Calculated properties

When CuNd2Ge3 (Fmmm) is calculated with r²SCAN, the volumetric mass density is 7.40 g/cm^3, the E_compound − E_competing phases is -14 meV/atom and the DOS(E_F) is 0.27 per eV per atom.
When Ni3Pr (R-3m) is calculated with r²SCAN, the volumetric mass density is 8.78 g/cm^3, the E_compound − E_competing phases is 6 meV/atom and the DOS(E_F) is 0.75 per eV per atom.